Computed values

1. PdCaSr2Ba (#123): MACE-MPA-0 (machine-learned potential) shear modulus (VRH average) 9.63 GPa, aggregate Young's modulus Y (VRH) 24.77 GPa, C11 39.47 GPa, C12 9.32 GPa, C13 12.07 GPa, C33 29.12 GPa
2. Al2GaInP4 (#160): DFT-HSE06 theoretical E_gap 1.86 eV
3. AuAg2Zr (#139): DFT-HSE06 theoretical E_gap 0.00 eV
4. Ag2Au3Sr (#191): MS2 (remark: doubtful: it includes the strain energy of another functional's geometry) formation enthalpy -0.34 eV atom⁻¹
5. InRh2Fe (#123): SCAN total magnetic moment per atom 1.16 μB/atom
6. Sn2Co2Ni (#156): r2SCAN+rVV10 average DOS within approximately ±0.2 eV of the Fermi level 0.907 states/eV per atom
7. cubic perovskite FeCaO3: MS-B86bl total magnetic moment per atom 0.71 μB/atom
8. In4NP2As (#160), under 6 GPa: DFT-PBEsol (remark: without LO-TO splitting) highest Γ-point phonon frequency 520 cm⁻¹
9. Al3BN2P2 (P-4m2), +2.4% biaxial strain in the (001) plane, other dimensions held: DFT-HSE06 average nearest-neighbor distance 1.988 angstrom, minimum distance from Al to its nearest neighbors 1.956 angstrom, maximum distance from Al to its first-shell neighbors 1.976 angstrom
10. LiHfSc2 (#123): DFT-HSE06 volume per atom 23.3 Å^3/atom
11. Li3NaO2 (#115): WC theoretical E_gap 3.86 eV
12. Pb2PdLaSi (#107): DFT-HSE06 formation enthalpy -0.53 eV atom⁻¹
13. NiMoZrSi3 (#38): r2SCAN+rVV10 average DOS within approximately ±0.2 eV of the Fermi level 0.438 states/eV per atom
14. Fe2PbS4 (#87): LDA+U maximum local spin moment 3.736 μB
15. GaLuK2O4 (#10), constrained to the K2LuInO4 lattice: DFT-r2SCAN average nearest-neighbor distance 2.309 angstrom, mean distance d_avg of the 6 nearest atoms from the Ga site 2.150 angstrom
16. Sn2Cu4Ti3 (#189): MACE-MPA-0 (machine-learned potential) shear modulus (VRH average) 43.68 GPa, aggregate Young's modulus Y (VRH) 116.3 GPa, C11 161.7 GPa, C12 84.88 GPa, C13 94.95 GPa, C33 161.2 GPa